With HSE06 on r2SCAN geometries, we obtain for an O atom (bonded to 4 In; 2.98 Å from the defect) at an O vacancy holding one H (charge +1; as H on metal; the missing O was bonded to 1 In and 2 Ga; nearest metals Ga at 2.1 Å, In at 2.3 Å, Ga at 2.7 Å, Ga at 3.3 Å and In at 3.5 Å) in amorphous indium-gallium oxide (3:1 In:Ga) (remark: such values missed their lab check; a learned potential made the glass) a quadrupole coupling C_Q of ¹⁷O of 3.75 MHz.
With r2SCAN meta-GGA, we obtain for an O atom (bonded to 3 In and 1 Zn; 3.19 Å from the defect) at interstitial H (charge -1; as a hydroxyl; nearest metals Zn at 2.4 Å, In at 2.5 Å, In at 2.5 Å, In at 2.6 Å and Ga at 2.9 Å) in low-density amorphous InGaZnO4 (5.53 g/cm³) (remark: such values missed their lab check; a learned potential made the glass; it may ionize in a larger cell; metals trap two of the electrons, and in HSE06 such forms are almost never as stable as charge +1) a quadrupole coupling C_Q of ¹⁷O of -2.42 MHz and a field-gradient asymmetry η of 0.30.
Calculations on an O atom (bonded to 3 In and 1 Zn; 3.97 Å from the defect) at interstitial H (charge +1; as a hydroxyl; nearest metals Zn at 2.4 Å, Zn at 2.5 Å, In at 2.8 Å, Ga at 3.0 Å and In at 3.1 Å) in amorphous multicomponent oxide with In, Ga and Zn cations in a mole ratio of 2:1:2 with LAK on r2SCAN geometries (remark: such values missed their lab check; a learned potential made the glass) yield a quadrupole coupling C_Q of ¹⁷O of -1.40 MHz.
With r2SCAN meta-GGA, we obtain for an O atom (neighbours In at 2.10 Å (which has 5 O), In at 2.18 Å (5 O), In at 2.18 Å (5 O), In at 2.52 Å (6 O); 2.43 Å from the defect) at an O vacancy holding two H (charge 0; as two H on metals; the missing O was bonded to 3 In; nearest metals In at 1.9 Å, In at 2.2 Å, In at 2.3 Å, Zn at 2.9 Å and Zn at 3.2 Å) in amorphous multicomponent oxide with In, Ga and Zn cations in a mole ratio of 4:2:3 (remark: such values missed their lab check; a learned potential made the glass) a quadrupole coupling C_Q of ¹⁷O of 2.26 MHz and a field-gradient asymmetry η of 0.66.
Calculations on an O atom (bonded to 3 In; 2.53 Å from the defect) at an O vacancy (charge +2; the missing O was bonded to 4 In; nearest metals In at 2.4 Å, In at 2.6 Å, In at 2.6 Å, In at 2.7 Å and Ga at 3.8 Å) in amorphous multicomponent oxide with In, Ga and Zn cations in a mole ratio of 3:2:1 with HSE06 on r2SCAN geometries (remark: such values missed their lab check; a learned potential made the glass) yield a quadrupole coupling C_Q of ¹⁷O of 7.19 MHz.
With LAK on r2SCAN geometries, we obtain for an O atom (bonded to 3 In and 1 Zn; 2.79 Å from the defect) at an O vacancy holding one H (charge +1; as H on metal; the missing O was bonded to 1 In and 3 Zn; nearest metals Zn at 1.9 Å, Zn at 2.0 Å, Zn at 2.2 Å, In at 2.4 Å and Zn at 3.0 Å) in amorphous indium-zinc oxide (1:1 In:Zn) (remark: such values missed their lab check; a learned potential made the glass; the sign means little, as η is near 1) a quadrupole coupling C_Q of ¹⁷O of 2.30 MHz.
With r2SCAN meta-GGA, we obtain for an O atom (bonded to 3 In; 3.88 Å from the defect) at interstitial H (charge +1; as a hydroxyl; nearest metals In at 2.5 Å, In at 2.6 Å, In at 2.6 Å, In at 2.9 Å and In at 3.1 Å) in amorphous multicomponent oxide with In, Ga and Zn cations in a mole ratio of 10:1:1 (remark: such values missed their lab check; a learned potential made the glass) a quadrupole coupling C_Q of ¹⁷O of -4.44 MHz and a field-gradient asymmetry η of 0.81.
Calculations on an O atom (bonded to 1 In and 2 Ga; 3.64 Å from the defect) at interstitial H (charge -1; as H on metal; nearest metals Zn at 1.6 Å, Ga at 1.8 Å, Ga at 2.7 Å, Ga at 3.4 Å and Ga at 3.4 Å) in amorphous multicomponent oxide with In, Ga and Zn cations in a mole ratio of 1:4:1 with LAK on r2SCAN geometries (remark: such values missed their lab check; a learned potential made the glass; usually not the lowest form at this charge) yield a quadrupole coupling C_Q of ¹⁷O of 4.90 MHz.
Calculations on an O atom (bonded to 2 In and 1 Zn; 2.86 Å from the defect) at interstitial H (charge +1; as a hydroxyl; nearest metals Zn at 2.3 Å, Zn at 2.5 Å, In at 2.5 Å, In at 2.7 Å and In at 2.9 Å) in amorphous In-Ga-Zn oxide (In:Ga:Zn = 5:1:6) with HSE06 on r2SCAN geometries (remark: such values missed their lab check; a learned potential made the glass) yield a quadrupole coupling C_Q of ¹⁷O of 4.97 MHz.
Calculations on an O atom (bonded to 2 In and 1 Ga; 3.39 Å from the defect) at interstitial H (charge -1; as a hydroxyl; nearest metals In at 2.7 Å, In at 2.7 Å, In at 2.9 Å, In at 3.0 Å and Ga at 3.0 Å) in amorphous multicomponent oxide with In, Ga and Zn cations in a mole ratio of 3:1:1 with LAK on r2SCAN geometries (remark: such values missed their lab check; a learned potential made the glass; metals trap two of the electrons, and in HSE06 such forms are almost never as stable as charge +1) yield a quadrupole coupling C_Q of ¹⁷O of 3.91 MHz.
Calculations on an O atom (bonded to 1 In, 1 Ga and 1 Zn; 3.50 Å from the defect) at interstitial H (charge -1; as a hydroxyl; nearest metals Zn at 2.5 Å, Zn at 2.5 Å, Zn at 2.5 Å, Ga at 3.2 Å and Ga at 3.2 Å) in amorphous multicomponent oxide with In, Ga and Zn cations in a mole ratio of 1:2:1 with LAK on r2SCAN geometries (remark: such values missed their lab check; a learned potential made the glass; metals trap two of the electrons, and in HSE06 such forms are almost never as stable as charge +1; includes a lasting rearrangement of the glass) yield a quadrupole coupling C_Q of ¹⁷O of 4.51 MHz.
With LAK on r2SCAN geometries, we obtain for an O atom (bonded to 2 In, 1 Ga and 1 Zn; 3.09 Å from the defect) at interstitial H (charge +1; as a hydroxyl; nearest metals In at 2.3 Å, In at 2.6 Å, In at 2.7 Å, In at 2.7 Å and Ga at 3.0 Å) in amorphous In-Ga-Zn oxide (In:Ga:Zn = 2:2:1) (remark: such values missed their lab check; a learned potential made the glass; includes a lasting rearrangement of the glass) a quadrupole coupling C_Q of ¹⁷O of 1.41 MHz.
With LAK on r2SCAN geometries, we obtain for an O atom (of a hydroxyl; neighbours Ga at 1.99 Å (which has 5 O), Ga at 2.00 Å (4 O), In at 2.44 Å (6 O); H at 0.970 Å; 0.97 Å from the defect) at interstitial H (charge +1; as a hydroxyl; nearest metals Ga at 2.5 Å, Ga at 2.6 Å, In at 2.9 Å, In at 3.3 Å and Zn at 3.5 Å) in amorphous In-Ga-Zn oxide (In:Ga:Zn = 1:3:2) (remark: such values missed their lab check; a learned potential made the glass) a quadrupole coupling C_Q of ¹⁷O of -6.75 MHz and a field-gradient asymmetry η of 0.28.
Calculations on an O atom (bonded to 4 Zn; 3.29 Å from the defect) at interstitial H (charge +1; as a hydroxyl; nearest metals Zn at 2.3 Å, Zn at 2.4 Å, Zn at 2.4 Å, Zn at 2.6 Å and Zn at 2.6 Å) in amorphous indium-zinc oxide (1:3 In:Zn) with LAK on r2SCAN geometries (remark: such values missed their lab check; a learned potential made the glass) yield a quadrupole coupling C_Q of ¹⁷O of -1.22 MHz.
Calculations on an O atom (bonded to 1 Ga and 3 Zn; 3.06 Å from the defect) at an O vacancy (charge 0; the missing O was bonded to 1 In, 1 Ga and 2 Zn; nearest metals Ga at 1.7 Å, In at 1.9 Å, Zn at 2.4 Å, Zn at 2.9 Å and Zn at 2.9 Å) in amorphous multicomponent oxide with In, Ga and Zn cations in a mole ratio of 3:1:2 with LAK on r2SCAN geometries (remark: such values missed their lab check; a learned potential made the glass; includes a lasting rearrangement of the glass) yield a quadrupole coupling C_Q of ¹⁷O of 3.04 MHz.
With HSE06 on r2SCAN geometries, we obtain for an O atom (bonded to 3 In and 1 Ga at 1.89 to 2.55 Å) in amorphous In-Ga oxide (In:Ga = 1:1) (defect-free, quenched sample 4) (remark: such values missed their lab check; a learned potential made the glass) a quadrupole coupling C_Q of ¹⁷O of 3.26 MHz.